Simulation summary

- Sc5BN6 in P3m1: GGA-PBEsol E_f -1.45 eV atom⁻¹
- WVS4 in P-6m2: PBE+D3(BJ) E_f -0.98 eV atom⁻¹
- Ti8Al2C3N3 in P3m1: PET-OMat-S (machine-learned potential) E_f -1.17 eV atom⁻¹
- FeCoNi2B2 in Fmm2: rVV10 E_f -0.19 eV atom⁻¹
- Sc3Hf2N3O4 in Immm: GGA-PBEsol E_f -2.29 eV atom⁻¹
- NaMnH3 in Pm-3m: SevenNet-0 (machine-learned potential) (remark: not the ground state) E_f -0.09 eV atom⁻¹
- rutile ruthenium dioxide: MACE-MPA-0 (machine-learned potential) E_f -1.17 eV atom⁻¹ [experimental value: formation enthalpy -72.8 kcal/mol (298 K)]
- RbCa2Nb3O10 in P4/mmm: GGA-PBEsol (remark: doubtful: it includes the strain energy of another functional's geometry) E_f -2.87 eV atom⁻¹
- HfTaNb2Si8 in Imm2: GGA-PBE (remark: doubtful: it includes the strain energy of another functional's geometry) E_f -0.39 eV atom⁻¹
- Ru3CoAl6 in P3m1: GGA-PBE (remark: doubtful: it includes the strain energy of another functional's geometry) E_f -0.42 eV atom⁻¹
- Cr3Mn3Ir2 in P-6m2: RPBE (remark: doubtful: it includes the strain energy of another functional's geometry) E_f 0.04 eV atom⁻¹
- Sn2SbTaO6 in Amm2: GGA-PBE (remark: doubtful: it includes the strain energy of another functional's geometry) E_f -1.66 eV atom⁻¹
- GaIn2AsSb2 in Imm2: PET-OMAD-S+D3(BJ) (machine-learned potential) E_f -0.04 eV atom⁻¹
- V4NbN5 in R-3m: MACE-MPA-0 (machine-learned potential) E_f -1.02 eV atom⁻¹
- PtMoSe4 in P2/m: rev-vdW-DF2 E_f -0.27 eV atom⁻¹
- Ba3YFeO6 in R-3c: PBE+U E_f -2.96 eV atom⁻¹
- tin telluride (SnTe) in R-3m: SevenNet-0 (machine-learned potential) (remark: doubtful: it includes the strain energy of another functional's geometry) E_f -0.26 eV atom⁻¹ [experimental value: SnTe (Fm-3m): formation enthalpy -14.5 kcal/mol, or -0.314 eV/atom (298 K)]
- NbSiC2 in P6_3mc: SevenNet-0 (machine-learned potential) (remark: doubtful: it relaxed to a cell whose proportions differ from the given one's by over 8%) E_f -0.10 eV atom⁻¹
- Ge8SSe3Te4 in Pm: LDA (remark: doubtful: it includes the strain energy of another functional's geometry) E_f -0.09 eV atom⁻¹
- TaMnSb in Pnma: GGA-PBE E_f 0.11 eV atom⁻¹
- NaTlSb2Se4 in C2/m: GGA-PBEsol E_f -0.49 eV atom⁻¹
- CrPdOSe in Pm: GGA-PBEsol (remark: doubtful: it includes the strain energy of another functional's geometry) E_f -0.67 eV atom⁻¹
- MgZnNI in R3m: LDA (remark: doubtful: it includes the strain energy of another functional's geometry) E_f -0.46 eV atom⁻¹
- CoCuPt in P6_3/mmc: GGA-PBEsol E_f 0.13 eV atom⁻¹
- Cd6S3Se2Te in P3m1: GGA-PBE E_f -0.58 eV atom⁻¹
- Bi2InSbTe6, sheet: PET-OMAD-S (machine-learned potential) E_f -0.18 eV atom⁻¹
- MnPtNi6 in P4/mmm: GGA-PBE (remark: doubtful: it includes the strain energy of another functional's geometry) E_f -0.06 eV atom⁻¹
- TlCuMnO2 in Pnma: PBE+U E_f -0.87 eV atom⁻¹
- GeSiCSn in R3m: GGA-PBE (remark: doubtful: it includes the strain energy of another functional's geometry) E_f 0.48 eV atom⁻¹
- Li2WO3 in C2/c: GGA-PBEsol (remark: doubtful: it includes the strain energy of another functional's geometry) E_f -2.05 eV atom⁻¹
- Nb5P6 in P63/mcm: MACE-MPA-0 (machine-learned potential) E_f -0.65 eV atom⁻¹
- Ba4EuGa5Pb in Amm2: PBE+U E_f -0.50 eV atom⁻¹